formula; system; theory; remark; result
amorphous In-Ga-Zn-O (In:Ga:Zn = 2:1:1); O atom (bonded to 2 In, 1 Ga and 1 Zn at 1.93 to 2.16 Å) (the lower in coupling of 2 such), defect-free, quenched sample 2; DFT (r2SCAN); "such values missed their lab check; a learned potential made the glass"; "quadrupole coupling C_Q of ¹⁷O -2.35 MHz; field-gradient asymmetry η 0.17"
dissociation of adsorbed MoCl5 into adsorbed MoCl4 and Cl on B-precovered Mo(110) (23.2 B atoms per nm²); 1.12 nm² cell; harmonic transition-state theory on RPBE//rev-vdW-DF2; "the saddle is mainly another motion than the bond's breaking; further bonds break past the saddle"; "log10 of the forward rate constant in s⁻¹ (200 °C) 6.9; log10 of the forward rate constant in s⁻¹ (300 °C) 7.8; log10 of the forward rate constant in s⁻¹ (400 °C) 8.4; log10 of the reaction probability per collision from the gas (300 °C) -7.1"